GeTe in P3m1, trigonal by r2SCAN+rVV10 => lattice parameter a 3.942 Å, c lattice constant 4.589 Å, crystallographic density D_x 5.383 g/cm^3, nearest-neighbor distance averaged over all atoms 2.748 Å, mean nearest-neighbour (NN) distance of germanium for a coordination number of 3 2.748 Å; vs lab value: GeTe (rhombohedral, low-temperature, R3m): density = 6.2 g/cm³ (experimental density)